First-principles data

Calculations on magnesium germanium nitride (R3m, No. 160) with DFT-LDA (remark: doubtful: it includes the strain energy of another functional's geometry) yield a heat of formation of -0.67 eV per atom.

Calculations on RuCoSi₄ (R3̄m, No. 166) with revPBE yield a V/N of 14.2 Å3/atom.